DFT results

DFT-r2SCAN gives Ti<sub>4</sub>RuFe<sub>3</sub> in #139 (at 8 GPa) a unit cell dimension a of 4.160 Å, a cell length c of 23.55 Å, a mass per unit volume of 7.499 g/cm^3, an average nearest-neighbor distance of 2.538 Å, a distance from ruthenium to the closest atom in its first coordination shell of 2.562 Å and a longest Ru–neighbour distance in the first coordination sphere of 2.564 Å.
DFT-r2SCAN gives Y7Ni2TeSe in Imm2 (+0.5% uniaxial strain along [001]) a unit cell dimension a of 3.854 Å, a unit-cell edge length b of 15.35 Å, a cell length c of 9.557 Å, a mass per unit volume of 5.559 g/cm^3, an average nearest-neighbor distance of 2.899 Å and a distance from selenium to the closest atom in its first coordination shell of 3.014 Å.
DFT-PBEsol gives Ti<sub>2</sub>In in #63 a unit cell dimension a of 3.102 Å, a unit-cell edge length b of 14.44 Å, a cell length c of 4.798 Å, a mass per unit volume of 6.508 g/cm^3 and an average nearest-neighbor distance of 2.792 Å.
rVV10 gives NbVS<sub>2</sub>Se<sub>2</sub> in #164 (no spin) a unit cell dimension a of 3.395 Å, a cell length c of 12.13 Å, a mass per unit volume of 5.020 g/cm^3 and an average nearest-neighbor distance of 2.509 Å.
DFT-r2SCAN predicts that ZnN<sub>6</sub> in #5 has a unit cell dimension a of 10.93 Å, a unit-cell edge length b of 5.610 Å, a cell length c of 7.171 Å, a mass per unit volume of 2.542 g/cm^3, an average nearest-neighbor distance of 1.285 Å and a β angle of the conventional unit cell of 117.4 deg.
DFT-r2SCAN predicts that KInBiH in P3m1 has a unit cell dimension a of 4.700 Å, a cell length c of 6.119 Å, a mass per unit volume of 5.162 g/cm^3 and an average nearest-neighbor distance of 2.344 Å.
DFT-r2SCAN predicts that CaFeCoC<sub>2</sub> in #119 has a unit cell dimension a of 3.397 Å, a cell length c of 9.965 Å, a mass per unit volume of 5.165 g/cm^3 and an average nearest-neighbor distance of 2.103 Å.
DFT-r2SCAN gives Hg3Zn3Se4Te2 in P3m1 a unit cell dimension a of 4.294 Å, a cell length c of 21.05 Å, a mass per unit volume of 6.765 g/cm^3, an average nearest-neighbor distance of 2.547 Å, a distance from tellurium to the closest atom in its first coordination shell of 2.633 Å and a longest Te–neighbour distance in the first coordination sphere of 2.804 Å.